Computed values

Compound  Symmetry  Theory  Result
BaSrMgSb2  Cmc21  r²SCAN+rVV10  zz component of the Ba electric-field-gradient tensor in its principal axis system 6.72 ×10²¹ V/m²; ηQ(Ba) 0.38; modulus of the barium nuclear quadrupole coupling e²Qq/h 38.4 MHz; Ba NQR frequency ν_NQR (highest line) 19.6 MHz; zz component of the Sr electric-field-gradient tensor in its principal axis system 3.17 ×10²¹ V/m²; ηQ(Sr) 0.12
Y2CuIn  P4/mmm  r2SCAN  reflectance dip wavelength 480 nm; dip reflectance 48 %